First-principles data

According to HSE06 ΔSCF on r²SCAN geometries, an O atom (neighbours Ga at 1.90 Å (which has 4 O), Zn at 1.96 Å (5 O), In at 2.07 Å (4 O); 2.66 Å from the defect) at an O vacancy (charge 0; the missing O was bonded to 4 In; nearest metals In at 2.0 Å, In at 2.1 Å, In at 2.5 Å, In at 2.5 Å and Ga at 3.5 Å) in amorphous InGaZnO4 of low density (5.53 g/cm³) (remark: not checked against measurements; a learned potential made the glass) has a core-level O 1s binding-energy shift (relative to its element's mean in the defect-free film) of 0.28 eV.
According to PBEsol ΔSCF on r²SCAN geometries, a substitutional S impurity at the O site complexed with a substitutional Mg impurity at the Si site in low quartz (SiO2) (charge +2, atom: O with 1 S at 1.60 Å and 1 Si at 1.72 Å, 1.5 Å from the defect) (remark: such values missed their lab check) has a core-level O 1s binding-energy shift (relative to the perfect crystal) of 2.68 eV.
According to HSE06 ΔSCF on r²SCAN+rVV10 geometries, an O atom (bonded to 2 H, and to Si of the surface) of intact adsorbed H2O on clean Si(100)-p(2×2) with buckled dimers (θ = 0.85 nm⁻²) (remark: not checked against measurements) has a core-level O 1s binding-energy shift (relative to O bonded to 2 H in gaseous H2O) of 0.10 eV.
According to PBEsol ΔSCF on HSE06 geometries, an O atom (bonded to 1 Si at 1.53 Å; 0.0 Å from the defect's centre; 5.5 Å into the amorphous SiO2 from the interface) at an O dangling bond (backed by one Si) (charge -1; 5.5 Å into the amorphous SiO2 from the interface) in a stack of structural model 3 of SiO2 on (001)-oriented Si (remark: atoms' shifts narrowly missed their lab check; one small model of the interface) has a core-level O 1s binding-energy shift (relative to the same atom without the defect) of -4.94 eV, an initial-state part of the O 1s shift (relative to the same atom without the defect) of -4.04 eV and a final-state (screening) part of the O 1s shift (relative to the same atom without the defect) of -0.90 eV.
According to r²SCAN ΔSCF, an O atom (of a hydroxyl; neighbours Ga at 1.89 Å (which has 5 O), In at 2.18 Å (5 O); H at 0.976 Å; 0.98 Å from the defect) at interstitial H (charge -1; as a hydroxyl; nearest metals Zn at 2.3 Å, Ga at 2.4 Å, In at 2.6 Å, In at 2.6 Å and In at 2.9 Å) in a-InGaZnO (In:Ga:Zn = 10:1:1) (remark: a learned potential made the glass; it may ionize in a larger cell; metals trap two of the electrons, and in HSE06 such forms are almost never as stable as charge +1; includes a lasting rearrangement of the glass; without the cell's charged background, about 0.2 eV higher per unit of positive charge) has a core-level O 1s binding-energy shift (relative to its element's mean in the defect-free film) of 1.81 eV.
According to r²SCAN ΔSCF on r²SCAN+rVV10 geometries, an O atom (bonded to H and O, and to Al of the surface) of intact adsorbed H2O2 on bare α-Al2O3(0001) (coverage 0.73 per nm²) (remark: not checked against measurements; less sure, as electrons probably drifted into a level that the hole pulls down) has a core-level O 1s binding-energy shift (relative to O bonded to H and O in gaseous H2O2) of -0.11 eV and a final-state (screening) part of the O 1s shift (relative to O bonded to H and O in gaseous H2O2) of -1.93 eV.
At the PBEsol ΔSCF on r²SCAN+rVV10 geometries level, an O atom (bonded to N) of intact adsorbed N2O on amorphous HfO2 with a surface OH density of 6.7 nm⁻² (θ = 0.84 nm⁻²) (remark: not checked against measurements; one small patch, and a learned potential made the glass; less sure, as electrons probably drifted into a level that the hole pulls down) shows a core-level O 1s binding-energy shift (relative to O bonded to N in gaseous N2O) of -1.80 eV.
According to r²SCAN ΔSCF on HSE06 geometries, an O atom (bonded to 1 Sn at 2.11 Å and 2 In at 2.15 to 2.22 Å; bonded to the added Sn; 6.7 Å into the amorphous In3GaZn2O8 from the interface) at Sn on In's site with added H (charge +2; 7.1 Å into the amorphous In3GaZn2O8 from the interface) in a stack of bilayer of a-Al2O3 on top of a-In3GaZn2O8 (remark: atoms' shifts narrowly missed their lab check; one small model of the interface) has a core-level O 1s binding-energy shift (relative to the same atom without the defect) of 1.04 eV.
According to HSE06 ΔSCF on r²SCAN geometries, an O atom (of a hydroxyl; neighbours In at 2.16 Å (which has 5 O), In at 2.43 Å (6 O), In at 2.44 Å (6 O); H at 0.978 Å; 0.98 Å from the defect) at interstitial H (charge -1; as a hydroxyl; nearest metals In at 2.7 Å, In at 2.7 Å, In at 2.8 Å, In at 3.0 Å and In at 3.1 Å) in In2O3 in the amorphous phase (remark: a learned potential made the glass; it may ionize in a larger cell; metals trap two of the electrons, and in HSE06 such forms are almost never as stable as charge +1; without the cell's charged background, about 0.2 eV higher per unit of positive charge) has a core-level O 1s binding-energy shift (relative to its element's mean in the defect-free film) of 1.00 eV.
According to HSE06 ΔSCF on r²SCAN geometries, an O atom (neighbours Ga at 1.84 Å (which has 4 O), In at 2.09 Å (5 O), In at 2.14 Å (6 O)) in amorphous In-Ga-Zn oxide (In:Ga:Zn = 5:1:3) (defect-free, quenched sample 2) (remark: not checked against measurements; a learned potential made the glass) has a core-level O 1s binding-energy shift (relative to its element's mean in the defect-free film) of 0.31 eV.
At the LAK ΔSCF on r²SCAN geometries level, an O atom (bonded to 1 Hf at 1.93 Å, 1 Ti at 2.00 Å and 1 La at 2.18 Å; bonded to the added La; 1.9 Å into the monoclinic HfO2(010) from the electrode's outer plane) at La on Hf's site (2.8 Å into the monoclinic HfO2(010) from the electrode's outer plane) in a stack of monoclinic HfO2(010) slab contacted on both sides by TiN(001) (remark: atoms' shifts narrowly missed their lab check; one small model of the interface; the stack has a lower, rebuilt form; the shift's zero is unsure by a few tenths of an eV) shows a core-level O 1s binding-energy shift (relative to the mean line 3 to 5.5 Å from the metal in the monoclinic HfO2(010) without the defect) of -1.03 eV.